{"formula": "In5AlAg6O12", "sg": "P-31m", "xc": "DFT-PBE", "remark": "doubtful: it includes the strain energy of another functional's geometry", "energy of mixing from AgInO2 and AgAlO2 in the P63/mmc structure [meV/atom]": 22.48}